Task: estimate the transition-state theory on rev-vdW-DF2//r2SCAN+rVV10 result for the reaction O-H* + MoCp2H2 → O-MoH2(C5H5)* + CpH (MoCp2H2 = bis(cyclopentadienyl)dihydridomolybdenum) at a full inhibitor layer of acetic acid (bound by AcOH + OH* → C2H3O2* + H2O; 5.4 per nm²), less one molecule per cell, on a-Al₂O₃ slab with 7.2 surface OH per nm² (A = 1.11 nm², P = 10 Pa) (remark: not checked against measurements; a higher saddle may lie on the way; an unconfirmed saddle; one patch of a glass that a learned potential made; the reference layer relaxed to a lower form; the separated products may be too high; the slab has a lower form; with estimated vibrations).
Answer: log10 of the net rate per site in s⁻¹, ignoring competing reactions (150 °C) -39.7, log10 of the net rate per site in s⁻¹, ignoring competing reactions (250 °C) -32.3 and log10 of the net rate per site in s⁻¹, ignoring competing reactions (350 °C) -27.2